DFT results

Calculations on PtScY (Pnma) with r²SCAN yield a magnetization M of 0.0 μB per atom. Calculations on Fe2RbCsO4 (P2_1) with r²SCAN+U yield a formation energy per atom of -1.8 eV per atom. With r²SCAN+U, we obtain for Na2FeO6P (P-1) a computed band gap E_g of 2.0 eV. With r²SCAN+U, we obtain for ThMnO3 (Pnma) a maximum local magnetic moment of 4.16 μB, a magnetization of 0.00 T and an energy by which FM order is favored over the best competing order of -52 meV per magnetic atom. With r²SCAN, we obtain for SnNi2S4 (Cmmm) a magnetization M of 0.0 μB per atom. With G0W0 from r²SCAN, we obtain for K4CrMoO8 (P21/m) a computed difference between the direct and fundamental G0W0 band gaps without excitonic effects of 0.03 eV. With r²SCAN+U, we obtain for Ni13Li6Si6O32 (C2/m) a formation energy per atom of -1.9 eV per atom. With r²SCAN, we obtain for monoclinic sodium yttrium chloride (P2_1/c) a formation energy per atom of -2.3 eV per atom.